Ba2Cu4Zn5 in C2/m, monoclinic, Pt_Cu center (next to 2 Cu and 4 Zn), 8.33% Pt doping
functional: r²SCAN
length of lattice vector a: 12.98 Å
b-axis lattice constant: 5.518 Å
cell length c: 7.926 Å
average of the 6 shortest interatomic distances from the doping site: 2.561 Å
relative variation of the volume per atom: 1.141 %

Ba2Lu2O5 in Ima2
functional: r²SCAN
length of lattice vector a: 16.55 Å
b-axis lattice constant: 6.312 Å
cell length c: 6.132 Å

HfSe4Sn in P-3m1, trigonal, As_Se center (next to 3 Sn), substituted fraction x = 1/16
functional: r²SCAN+D3(BJ)
length of lattice vector a: 3.769 Å
cell length c: 12.54 Å
average of the 3 shortest interatomic distances from the doping site: 2.718 Å
relative variation of the volume per atom: -0.061 %

FeNi6Pd in P-6m2, hexagonal, Pt_Ni center (site 1 of 2), substituted fraction x = 1/18
functional: r²SCAN
length of lattice vector a: 5.073 Å
cell length c: 4.150 Å
average of the 12 shortest interatomic distances from the doping site: 2.585 Å
relative variation of the volume per atom: 2.195 %